First-principles data

r2SCAN gives an O atom (neighbours Ga at 1.83 Å (which has 5 O), Zn at 1.90 Å (4 O), Zn at 1.91 Å (4 O)) in amorphous InGaZnO4 of low density (5.53 g/cm³) (defect-free, quenched sample 7) (remark: not checked against measurements; a learned potential made the glass) an initial-state chemical shift of the O 1s binding energy from its mean in the defect-free film of -0.47 eV.

r²SCAN with spin–orbit coupling predicts that Zr3O [P6_322, hexagonal] (DFT-r2SCAN optimised crystal structure) has a ballistic-limit conductance per cross-sectional area, current crossing the (0001) plane of 0.499 ×10¹⁵ S/m², a ballistic-limit conductance per cross-sectional area, current crossing the (10-10) plane of 0.232 ×10¹⁵ S/m², a ballistic-limit conductance per cross-sectional area, current crossing the (11-20) plane of 0.235 ×10¹⁵ S/m² and a ballistic-limit conductance per cross-sectional area, current crossing the (10-11) plane of 0.410 ×10¹⁵ S/m².

PBEsol on HSE06 geometries gives H in an interstitial position in o-HfO2 [Pca2_1, orthorhombic] (charge 0, spin 1/2, about C1 symmetry, nucleus: H with 1 O at 1.05 Å and 3 Hf at 2.30 to 2.54 Å, part of the defect and with the most spin) (remark: this charge is never the stable one; the electron may be partly the host's own) a ¹H isotropic hyperfine coupling constant of 63.6 MHz, an axial component b of the ¹H hyperfine tensor (with A∥ = a + 2b) of 18.3 MHz and a Voronoi spin population of the atom of 0.251 electrons.

LAK on r²SCAN geometries gives an O atom (bonded to 2 In and 1 Ga at 1.80 to 2.16 Å) in In-Ga-O in the amorphous phase (In:Ga at. ratio 1:1) (pristine, quenched model 4) (remark: such values missed their lab check; a learned potential made the glass) a ¹⁷O C_Q of 4.15 MHz.

transition-state theory on HSE06-D3(BJ)//r²SCAN+rVV10 predicts that the reaction N-H* + Ru(cymene)(chd) → N-Ru(chd)(cymene·H)* (Ru(cymene)(chd) = (1,3-cyclohexadiene)(p-cymene)ruthenium) on AlN(0001) with 0.75 ML NH2 + 0.25 ML NH3 on the surface Al atoms (in-plane cell area 1.00 nm², pressure of the gas 10 Pa) (remark: r2SCAN+rVV10 missed its lab check on sticking probabilities; a lower path may exist; crowded by its periodic images; the path runs on past a lower product; the polar slab has an unscreened field; the product can fall back, so it assumes a further step that takes 1 s; with estimated vibrations) has a log10 of the net rate per site in s⁻¹ at 150 °C, for this reaction in the absence of competing ones of -34.4, a log10 of the net rate per site in s⁻¹ at 250 °C, for this reaction in the absence of competing ones of -30.8, a log10 of the net rate per site in s⁻¹ at 350 °C, for this reaction in the absence of competing ones of -28.3 and a log10 of the net rate per site in s⁻¹ at 450 °C, for this reaction in the absence of competing ones of -26.5.

RPBE on rescaled r²SCAN geometries predicts that O bound to a monovacancy in Os [P6_3/mmc, hexagonal] (O coordinated by 3 Os, vacancy formation energy included, O referenced to gas-phase O2) (remark: not checked against measurements) has an E_sol (no ZPE) of 2.57 eV and a heat of solution with the ZPE correction calculated in r2SCAN of 2.62 eV.

RPBE//rev-vdW-DF2 gives the reaction cyclo[C(CH2CH3)CH2CHCHCHCH]* → PhEt* + H* on Ru(10-15) (PhEt: ethylbenzene) a transition-state energy relative to the adsorbed reactant of 0.44 eV.

B3LYP-D4/C-PCM with 12 explicit outer waters predicts that a molecule of C3H4O4 in an aqueous environment (singlet, protonated at carboxyl O ×2; ligand, in any protonation state: malonate) has an average number of H-bonds donated to outer-shell waters of 2 and a mean number of HOH···solute hydrogen bonds from the outer waters of 4.

HSE06 (relaxed in HSE06) predicts that amorphous gallium zinc oxide (5:1 Ga:Zn) with one O replaced by N (at an O site with original Ga–O bond lengths of 1.79, 1.88 and 1.91 Å, EF at the CBM, referenced to ½N2 and ½O2) (remark: a learned potential made the glass; not checked against measurements, and a related check on crystals missed; one site in one model) has an E^f (q = +1) of 6.55 eV, an E^f (q = 0) of 4.64 eV and an E^f (q = -1) of 2.80 eV.

PBEsol + Boltzmann transport gives Si-terminated fluorite CoSi2(111) under a thin melt-quenched Si3N4 layer (capping layer with 48 atoms per nm², sample mean (N = 2), cut leaving 0.77 Å from the top plane to the (Co) plane just below, surface cell A = 147 Å²) (remark: the same calculation in r2SCAN missed its lab check on pure metals; a learned potential made the layer) a diffuse scattering fraction 1 - p (0 for specular scattering) of 0.818 and a resistivity size-effect coefficient per surface, Δρ × t, thick-film limit of 15.21 μΩ cm nm.

scalar-relativistic ωB97M-V predicts that a neutral Tc atom interacting with a neutral In atom in vacuum (lowest electronic state found, classical scattering, repulsive part of the potential, vs. center-of-mass energy) (remark: not checked against measurements) has a MTCS at 100 eV of 5.22 Å², a MTCS at 300 eV of 3.29 Å², a MTCS at 1000 eV of 1.85 Å² and a MTCS at 3000 eV of 1.02 Å².

optB88-vdW//rev-vdW-DF2 predicts that cyclo[CH(SiCl)CHCHCHCH]* → Cp* + SiCl* (* = adsorbed) on Si-terminated tetragonal MoSi2(112) (remark: not checked against measurements; the surface itself rearranges) has a reaction energy for separately adsorbed reactants and products of 0.46 eV.

transition-state theory with Eckart tunneling on ωB97M-V//ωB97X-D3(BJ) predicts that the gas-phase reaction between WOF4 and HI yielding the addition product W(OH)F4I (remark: not checked against measurements; may be far slower at low pressure) has a log10 of the fraction of collisions leading to reaction at 100 °C (high-pressure limit) of -17.9, a log10 of the fraction of collisions leading to reaction at 200 °C (high-pressure limit) of -14.9, a log10 of the fraction of collisions leading to reaction at 300 °C (high-pressure limit) of -13.0 and a log10 of the fraction of collisions leading to reaction at 400 °C (high-pressure limit) of -11.5.

RPBE//rev-vdW-DF2 predicts that loss of one H atom from adsorbed CH3CHCH to the surface, forming CH2CHCH* and H*, on Si-terminated WSi2(112) in the tetragonal phase has a transition-state energy relative to the adsorbed reactant of 1.04 eV.

HSE06 gives a-In-Ga-O (In:Ga = 1:2) containing an O_i defect (EF = Ec, μ = ½E(O2), O_a–O_b peroxo species when q = 0, r(O_a–Ga) = 1.90, 2.05 Å, r(O_b–Ga) = 1.97, 2.01 Å) (remark: a learned potential made the glass; not checked against measurements, and a related check on crystals missed; a single hole may be bound too weakly; one site in one model) an E^f (q = -1) of 0.43 eV.

LAK on r²SCAN geometries predicts that an In atom (neighbours O at 2.06, 2.12, 2.13, 2.17 and 2.51 Å; nearest metal In at 3.12 Å; 2.24 Å from the defect) at an O vacancy (charge +2; the missing O was bonded to 4 In; nearest metals In at 2.2 Å, In at 2.5 Å, In at 2.6 Å, In at 2.6 Å and In at 3.7 Å) in amorphous In-Ga-Zn oxide (In:Ga:Zn = 10:1:1) (remark: such values missed their lab check, which had only other elements; a learned potential made the glass) has a ¹¹⁵In quadrupolar coupling constant C_Q of 196 MHz and a quadrupolar asymmetry parameter ηQ of 0.50.

r²SCAN+rVV10 predicts that perovskite SrTiO3:La,Na (1 La_Sr + 1 Na_Sr per 8 f.u.) (most stable of the configurations tested, unstressed, C2 space group) (remark: not checked against measurements) has an O character of the VBM of 0.97 and a Ti-projected weight of the conduction band edge of 0.93.

r²SCAN ΔSCF gives a Zn atom (neighbours O at 1.95, 1.99, 2.00, 2.07 and 2.46 Å; nearest metal Ga at 2.94 Å; 2.47 Å from the defect) at interstitial H (charge +1; as a hydroxyl; nearest metals Zn at 2.5 Å, Ga at 2.5 Å, In at 2.6 Å, In at 2.8 Å and In at 2.9 Å) in amorphous phase of In-Ga-Zn-O with 3:1:2 cation stoichiometry (remark: not checked against measurements; a learned potential made the glass; without the cell's charged background, about 0.2 eV higher per unit of positive charge) a Zn 2p binding energy relative to the average for zinc in the defect-free film of 0.36 eV.

scalar-relativistic CCSD(T) predicts that a neutral Ar atom interacting with a neutral Tc atom in vacuum (lowest state identified, atoms colliding head-on, vs. initial relative kinetic energy) (remark: not checked against measurements) has a minimum internuclear distance at a collision energy of 1 eV of 2.358 Å, a minimum internuclear distance at a collision energy of 3 eV of 1.996 Å, a minimum internuclear distance at a collision energy of 10 eV of 1.637 Å, a minimum internuclear distance at a collision energy of 30 eV of 1.344 Å, a minimum internuclear distance at a collision energy of 100 eV of 1.042 Å and a minimum internuclear distance at a collision energy of 300 eV of 0.806 Å.

r²SCAN ΔSCF on r²SCAN+rVV10 geometries predicts that a C atom (in C3H9Si; bonded to 3 H and Si; one of 3 alike) of the adsorbed product of the step SiMe3(NMe2) → SiMe3* + NMe2* on Mo(110), with half a layer of O in threefold hollows (2×1) (coverage 0.89 per nm²) (remark: not checked against measurements; the product may have lower forms) has an initial-state C 1s CLS (ref.: C bonded to 3 H and Si in gas-phase DMATMS, work function Φ of the adsorbate-free surface added) of 1.29 eV.

r²SCAN+rVV10 gives HBr-adsorbed Ge(100) (θ = 6.3 HBr/nm², clean starting surface: p(2×2), buckled dimers) (1.28 nm² supercell) (remark: a rebuilt layer, which a real surface needn't reach; from a provisional projection) a mean ICOHP per Br-Ge bond, added Br with 1 Ge neighbors of -5.66 eV and a mean BO(Br–Ge) by ICOBI, added Br bonded to 1 Ge of 0.90.

r²SCAN+rVV10 predicts that the reaction [C4H10N]H* + Ru(EtCp)2 → [C4H10N]Ru(EtCp)* + EtCpH (Ru(EtCp)2 = bis(ethylcyclopentadienyl)ruthenium) at a full inhibitor layer of butylamine (bound by BuNH2 → C4H11N*; 1.7 per nm²) on a-Si3N4 slab terminated by NH2 (4.3 nm⁻²) and NH (4.3 nm⁻²) (surface cell area 1.16 nm²) (remark: a spectator ligand has slipped on or left its metal; an unconfirmed saddle; one patch of a glass that a learned potential made; other bonds change too; the slab has a lower form) has a reacting H-C distance at the transition state of 1.32 Å, a reacting Ru-N distance at the transition state of 1.99 Å, a reacting N-H distance at the transition state of 2.38 Å, a smallest of 5 reacting Ru–C interatomic distances at the saddle point of 2.12 Å and a d(Ru–C)_TS, longest of 5 reacting pairs of 2.21 Å.

r2SCAN predicts that a Ga atom (bonded to 5 O; 3.75 Å from the defect) at an O vacancy holding one H (charge -1; as H on metal; the missing O was bonded to 2 In and 1 Ga; nearest metals In at 1.4 Å, In at 1.9 Å, Ga at 2.2 Å, In at 3.4 Å and In at 3.4 Å) in In-Ga-O in the amorphous phase (In:Ga at. ratio 2:1) (remark: such values missed their lab check; a learned potential made the glass; metals trap two of the electrons, and in HSE06 such forms are almost never as stable as charge +1) has a quadrupole interaction constant C_Q of the ⁷¹Ga nucleus of 27.1 MHz and a quadrupolar asymmetry parameter ηQ of 0.61.

rev-vdW-DF2//r²SCAN+rVV10 gives the reaction HCl(g) → HCl(surface, split or whole) on initially bare wurtzite ZnO(10-10), after adsorbing 8.9 HCl per nm² (1.34 nm² cell) (remark: not checked against measurements; a rebuilt layer, which a real surface needn't reach) an avg. reaction energy, zero to current coverage of -1.58 eV and a coverage-averaged reaction energy, 6.0 nm⁻² → this coverage of -1.13 eV.

PBE0-D3(BJ)//ωB97X-D3(BJ) gives the reactant complex of the gas-phase ligand exchange TiF4 + Al(C2H5)3 → Ti(C2H5)F3 + Al(C2H5)2F (singlet) (remark: not checked against measurements) an enthalpy relative to the separated reactants at 298 K of -23.7 kJ mol⁻¹.

rev-vdW-DF2//r²SCAN+rVV10 predicts that SiMe3(OMe) adsorbed on bare anatase TiO2(101) (intact molecule, surface coverage 0.86 nm^-2) (remark: not checked against measurements) has an adsorption energy E_ads (negative = exothermic) of -0.92 eV.

LAK on r²SCAN geometries predicts that an In atom (bonded to 5 O at 2.08 to 2.19 Å) (the lower in coupling of 2 such) in amorphous In-Ga-Zn oxide (In:Ga:Zn = 2:1:1) (defect-free, quenched sample 1) (remark: such values missed their lab check, which had only other elements; a learned potential made the glass) has a ¹¹⁵In quadrupolar coupling constant C_Q of -206 MHz.

HSE06 gives interstitial O in bixbyite In2O3 [Ia-3, cubic] (total magnetization (μB): 1 for q = +1, 0 for q = 0) (remark: from an extrapolated curve; such values missed their lab check) a Franck–Condon relaxation energy in charge state +1 after a vertical transition from charge state 0 of 1.19 eV and a Huang–Rhys factor S for relaxation in charge state +1 from the geometry of charge state 0 of 33.

transition-state theory on rev-vdW-DF2//r²SCAN+rVV10 gives the reaction IiPr → C9H15N2* + H* (by C-H scission, on the surface's metal atoms; IiPr = 1,3-diisopropylimidazol-2-ylidene) on TiN (100), bare (in-plane cell area 1.16 nm², pressure of the gas 10 Pa) (remark: this method missed its lab check on sticking probabilities) a lg(k_rev/s⁻¹), T = 250 °C of 1.0 and a decadic logarithm of the reaction probability per incident molecule at 250 °C of -6.2.

optB86b-vdW on r²SCAN geometries predicts that vacancy-mediated migration of Cu in ZrN [Fm-3m, cubic] (Zr-site substitutional–vacancy pair, vacancy also on the Zr site) (remark: not checked against measurements; activation energies built on it missed their lab check) has an Em (3D) of 3.07 eV and a maximum saddle-point energy of the dopant-moving jumps, with the lowest dopant–vacancy pair as zero of 3.07 eV.

r²SCAN+rVV10 gives a full inhibitor layer of acetic acid (bound by AcOH + OH* → C2H3O2* + H2O) on disordered RuO2 layer on Ru(0001), with 3.8 OH per nm² (a model of ruthenium's native oxide) (1.57 nm² cell, 3.8 molecules per nm²) (remark: one patch of a glass that a learned potential made; sensitive to the site) a largest opening diameter after removal of the most weakly bound molecule of 4.7 Å, a covered area fraction (van der Waals spheres) of 0.63, a largest opening diameter of 4.7 Å and a ⟨z_top⟩ of the adsorbed molecules relative to the surface of 2.7 Å.

r2SCAN gives the (110) antiphase boundary in BN [F-43m, cubic] (with in-plane displacement from the ideal configuration, normal strain ε⊥ = +3%, including work against constant σ⊥, fault repeat distance 30 Å) (remark: not checked against measurements) a computed band-gap shrinkage of 1.159 eV, a valence band maximum relative to that of the perfect crystal of 1.071 eV and an E_CBM − E_CBM(perfect crystal) of -0.088 eV.